Si(100)-(2×1) surface with every surface dimer terminated by one Cl per atom, etch step (*Si)2(*SiCl)GeCl + HCl(g) → (*Si)(*SiCl)GeCl2 + *SiH (HCl breaking the Ge-Si back bond; Ge in place of the reacting Si atom), 1.18 nm² cell by r2SCAN+rVV10 => d_Ge-Cl (new bond, product) 2.17 Å, d_Si-H (new bond, product) 1.49 Å